DFT results

amorphous SiO2 with 4.1 Si-CH3 per nm², C atom (in C2H4; bonded to 2 H and C, and to C of the surface) of reacted C2H4 (turned into C3H7 (with CH3 from the slab, on Si)), coverage 0.69 per nm²
functional: r2SCAN ΔSCF on r2SCAN+rVV10 geometries
remark: not checked against measurements; one small patch, and a learned potential made the glass; other products may be lower
ΔEB(C 1s) relative to C coordinated by 2 H and one C in C2H4 gas: -1.00 eV
initial-state contribution to the C 1s core-level shift relative to C bonded to 2 H and C in gas-phase C2H4: -0.01 eV
final-state contribution to the C 1s core-level shift relative to C bonded to 2 H and C in gas-phase C2H4: -0.99 eV